a-InGaZnO4 at a low density of 5.24 g/cm³, Zn atom (neighbours O at 1.87, 1.90 and 1.94 Å; nearest metal Ga at 3.12 Å; 3.5 Å from the defect) at interstitial H (charge +1; as a hydroxyl; nearest metals Zn at 2.5 Å, In at 2.7 Å, Ga at 3.2 Å, Ga at 3.4 Å and Zn at 3.5 Å); LAK on r2SCAN geometries (remark: such values missed their lab check; a learned potential made the glass); quadrupole coupling C_Q of ⁶⁷Zn 51.8 MHz; field-gradient asymmetry η 0.16
the gas-phase dissociative ionization e⁻ + RhCp(C2H4)(CO) → RhCp(C2H4)⁺ + CO + 2 e⁻; r2SCAN-D4//ωB97X-D3(BJ) (remark: not checked against measurements); thermochemical threshold energy at 0 K 9.01 eV
wurtzite GaN (P63mc), Sc on Ga's site next to a vacancy of Ga, net spin 2 μB at charge +1 and 3 μB at charge 0; HSE (remark: may be a broken-symmetry spin state; the spin is unsure; the pair isn't bound at some charges; such energies were too low in their lab check); vertical emission energy if radiative (electron capture at charge +1) 2.26 eV; vertical photoionization energy (electron release from charge 0) 3.13 eV; vertical emission energy if radiative (hole capture at charge 0) 0.08 eV; vertical photoionization energy (hole release from charge +1) 0.95 eV
two-atom system of uncharged Cu and Hf in free space, for the lowest-energy unrestricted determinant found; scalar-relativistic LDA (remark: unlike r2SCAN's); net number of unpaired spins (0.4 Å apart) 1; net number of unpaired spins (0.45 Å apart) 1